Sn₅Ge₅H₄, 2D sheet; PBE; conduction band minimum below the vacuum level: 4.16 eV
(010)-oriented AlGa₃As₄ surface in #8, 4.1-Å-thick slab; PBE+D3(BJ); conduction band minimum below the vacuum level: 3.43 eV
(110)-oriented SC16 gallium arsenide surface, 9.7-Å-thick slab; LDA; conduction band minimum below the vacuum level: 4.55 eV [lab value: GaAs (F-43m): electron affinity = 4.07 eV (single crystal, (110) face, photoelectric threshold minus gap)]
CaMoO₄ (calcium molybdate) in #88, (001) surface plane, 11.1-Å-thick slab; PBE; conduction band minimum below the vacuum level: 3.95 eV
SbAs3N4, sheet; SCAN (remark: doubtful); conduction band minimum below the vacuum level: 3.09 eV
MgGeO₃ (magnesium metagermanate) in #12, (100) surface plane, 16.0-Å-thick slab; LDA; conduction band minimum below the vacuum level: 4.85 eV
CdMgS2 in P3m1, (11-20) surface, 4.1 Å film; PBEsol; conduction band minimum below the vacuum level: 3.54 eV
MoSSe in #164, 2D sheet, 2 layers thick; PBEsol; conduction band minimum below the vacuum level: 3.78 eV